formula	space group	functional	remark	result
rhombohedral Zr₄C₂Te	R3̄m	r2SCAN	-	interband ε2 at 3 eV 10; interband ε2 at 5 eV 11
monoclinic Hf₄Rh₅Ir	C2/m	r2SCAN	metallic, and in good metals electrons carry most of the heat	ratio of bulk modulus to shear modulus 2.70; longitudinal elastic wave velocity (vl) 4.69 km s⁻¹; shear wave velocity 2.34 km s⁻¹; average sound velocity 2.62 km s⁻¹; θD 307 K; minimum phonon thermal conductivity 0.81 W/mK